tetragonal PbHg$_2$ZnTe$_4$ (P-4m2, No. 115) / HISS+SOC / electron band mass: 0.18 m_0
CsPN2 (Fd-3m) / DFT-PBEsol / electron band mass: 0.42 m_0
orthorhombic Cd$_3$ZnSe$_2$Te$_2$ (Amm2, No. 38) / DFT (LDA) (remark: doubtful: the gap is so narrow that the bands may be inverted) / electron band mass: 0.03 m_0
InGa2BAs4 (Cm) / hybrid DFT (HSE06) / electron band mass: 0.08 m_0